La-doped rocksalt ZnO with La on 8.33% of cation sites and charge-compensating cation vacancies on 4.17%, stress-free, Zn42La4O48 SQS supercell, one configuration
functional: r²SCAN+rVV10
remark: not checked against measurements
a lattice parameter: 4.359 Å

beta-Si3N4 (0001) (clean surface), O atom (in C5MoO5; bonded to C, and to Si of the surface; O-C 1.27 Å, O-surface Si 1.84 Å) of reacted Mo(CO)6 (split into C5MoO5 (on N and Si) and CO (on N and Si)), surface coverage 0.67 nm⁻²
functional: r²SCAN on r²SCAN+rVV10 geometries
remark: the surface is metastable, as it has a lower form; other products may be lower
ground-state Bader charge of O: -1.31 e
final-state Bader charge of O, including the core-hole charge: -0.80 e
Bader electrons gained by the adsorbate upon core-hole creation (overestimates the charge transfer): 0.36

substitutional Ga on the Ti site in amorphous Ti42Si8N50, averaged over sites
functional: RPBE on r²SCAN geometries
remark: not checked against measurements; a learned potential made the glass
E_f of the substitutional defect relative to bulk Ga and bulk Ti: 2.74 eV

GaSb (space group F-43m), Ge on Sb's site at the Sb core of the 30° Shockley partial, Burgers vector 1/6⟨112⟩, line along ⟨110⟩, glide plane (111), core structure: glide set, with its core atoms paired along the line, one defect per 17.3 Å of line
functional: r2SCAN
nearest-neighbour distance of Ge in the bulk, charge state -1: 2.46 Å
Löwdin atomic charge on Ge in the bulk (q = -1): -0.10 e